Computed values

| Compound | Space group | Case | Functional | Intraband plasma energy ħω_p [eV] |
|---|---|---|---|---|
| tetragonal SrAu2Al2 | #139 | - | r2SCAN, from the optical spectrum | 5.90 |
| MgHgIn | P4mm | - | r2SCAN, from the optical spectrum | 7.16 |
| InTe | Pm-3m | - | r2SCAN+rVV10, from the optical spectrum | 6.51 |
| monoclinic TiNbSe3S3 | #6 | wavelength: 633, thickness: 10 | r2SCAN, from the optical spectrum | 4.42 |
| cubic Li2AuAl | #216 | - | r2SCAN, from the optical spectrum | 7.89 |
| NbMoSeS2 | P-1 | - | r2SCAN, from the optical spectrum | 1.61 |
| AcBiBr | Cmcm | wavelength: 633, thickness: 10 | r2SCAN, from the optical spectrum | 3.40 |
| cubic LiInSb | #216 | wavelength: 250, thickness: 10 | r2SCAN, from the optical spectrum | 5.23 |